Simulation summary

Compound & Space group & Case & Method & Remark & Result \\
\hline
Zr$_3$AlCN & P-3m1, no. 164 & Hf-for-Zr substitution (HfZr) (next to 3 C), site fraction 1/18 & HSEsol & - & DOS near E$_F$ (about ±0.4 eV) 0.304 states/eV per atom \\
SrPbSe$_2$ & R-3m, no. 166 & - & SevenNet-0 (machine-learned potential) & - & K$_0$ 41 GPa \\
Nb$_3$WV$_2$C$_6$ & Pm, no. 6 & - & rMS-RPBEl & - & DOS near E$_F$ (about ±0.4 eV) 0.433 states/eV per atom \\
NaLiMnS2 & P1 & neutral Li vacancy, 30-atom cell & PBEsol+U & - & calculated widest DOS gap near the Fermi level E$_F$ 2.499 eV; calculated energy of the lowest unoccupied state relative to the highest occupied state 0.000 eV \\
Nb$_2$Sn$_3$S$_6$Se$_4$ & Cm, no. 8 & - & TASK & doubtful: the gap is so narrow that the bands may be inverted & harmonic mean of the directional hole effective masses 0.672 m₀ \\
Cu$_2$CdSiS$_4$ & Pmn2$_1$, no. 31 & Ta-for-Cu substitution (TaCu), site fraction 1/8 & r²SCAN+rVV10 & - & net spin magnetic moment per cell 1.926 μ_B; largest atomic spin magnetic moment 0.758 μ_B \\
Pt$_3$AgGa$_2$ (1 1 0) surface & P4/mmm, no. 123 & 6.1 Å thin film & TASK & - & calculated E$_g$ 0.00 eV \\
HgZn$_2$SSe$_2$ & P3m1, no. 156 & neutral antisite S on the Se sublattice (SSe) (next to 1 Hg and 3 Zn), 24-site supercell, all Δμ = 0 relative to the elemental phases & r2SCAN & - & defect formation energy -0.12 eV \\
Ta2NbWRu2 & Cmmm & (100) surface, 8.9 Å film & r2SCAN & - & WF 4.63 eV \\
HfCoSi$_3$ (1 0 0) surface & Cmmm, no. 65 & 5.7 Å thin film & r²SCAN+rVV10 & - & surface energy per unit area 2.19 J/m2 \\
In$_2$Sb$_2$S$_3$Te$_3$ & Pm, no. 6 & ultrathin sheet, 1-layer & HSE06+D3(BJ) & - & DOS near E$_F$ (about ±0.2 eV) 0.170 states/eV per atom \\
BaMg3 & P63/mmc & - & SCAN+rVV10 & - & DOS near E$_F$ (about ±0.2 eV) 0.962 states/eV per atom \\